Sn2PbBaO6 (Pm, #6)
functional: DFT (PBEsol)
mean distance d_avg of the 6 nearest atoms from the Sn site: 2.064 angstrom

SnWS3Te (P21/m, #11)
functional: r2SCAN+rVV10
mean distance d_avg of the 6 nearest atoms from the Sn site: 2.819 angstrom

K2MgSnF6 (C2/m)
functional: DFT (PBE)
mean distance d_avg of the 6 nearest atoms from the Sn site: 2.410 angstrom

Sn6SSe2Te3 (C2/m, #12)
functional: DFT (PBE)
mean distance d_avg of the 6 nearest atoms from the Sn site: 3.097 angstrom

TiSnS2Se2 (P2/m)
functional: PBE+D3(BJ)
mean distance d_avg of the 6 nearest atoms from the Sn site: 2.664 angstrom

SnZrCl8 (P2, #3)
functional: PBE+D3(BJ)
mean distance d_avg of the 6 nearest atoms from the Sn site: 2.495 angstrom

SnSSe (Cm)
functional: DFT (PBEsol)
mean distance d_avg of the 6 nearest atoms from the Sn site: 2.645 angstrom

Sn5SeTe4 (C2/m)
functional: DFT (PBE)
mean distance d_avg of the 6 nearest atoms from the Sn site: 3.171 angstrom

Sn2Mg5O7 (C2/m, #12)
functional: DFT (PBEsol)
mean distance d_avg of the 6 nearest atoms from the Sn site: 2.506 angstrom